DFT results

Sn2SiGe3 in P3m1; r²SCAN+rVV10; DOS near EF (about ±0.2 eV) 0.029 states/eV per atom
EuPdAgAs2 in P4/nmm, tetragonal; WC; calculated electronic band gap 0.00 eV
Ba2ZrTiO6 in Fm-3m, cubic, -1% biaxial strain parallel to (001); r2SCAN meta-GGA (remark: without LO-TO splitting); highest optical phonon frequency at Γ 798 1/cm
CsCl-type RhIn in Pm-3m, cubic; RPBE; calculated electronic band gap 0.00 eV
Sc5InN6 in C2/m, monoclinic, -0.5% biaxial strain parallel to (001); DFT (PBE); d_max from In to its first coordination shell 2.356 angstrom; strain along the (001) plane normal 0.336 %
t-Te; PBE+D3; lowest zone-center optical phonon frequency (negative if imaginary) 80.21 1/cm
In3PAs2 in Imm2, orthorhombic; DFT-LDA; ΔEf -0.21 eV/atom
LiMg in P-6m2, on the lattice of LiCd; DFT (PBE); mean nearest-neighbour distance 2.991 angstrom; mean Mg-site bond distance (CN = 12) 3.045 angstrom
kieserite-type MgH2SeO5, -1.5% uniaxial deformation along [010]; DFT (PBE); atomic volume 11.2 Å^3/atom
InPS2Te2 in C2, monoclinic; GW (G0W0 from PBE); calculated electronic band gap 0.81 eV
HfV3O8 in C222, orthorhombic; r2SCAN meta-GGA; atomic volume 11.5 Å^3/atom
ordered W0.5Mo0.5O2 in P-6m2, hexagonal, -2% biaxial strain parallel to (0001); DFT-LDA; atomic volume 10.7 Å^3/atom
2H-SnS2 in P-3m1; DFT-LDA; lowest zone-center optical phonon frequency (negative if imaginary) 204.6 1/cm
MnNiP in P-62m, hexagonal, (11-20)-plane biaxial strain: +1.6%, cell clamped out of plane; DFT (PBEsol); total magnetic moment per atom 0.76 μB per atom
In2ScAlN4 in Cm, monoclinic; WC; harmonic average of the effective mass of holes over crystal directions 1.354 m_0
Ga3AlSbPAs2 in Pm, monoclinic, +0.75% biaxial strain parallel to (001); DFT (PBEsol); calculated electronic band gap 0.35 eV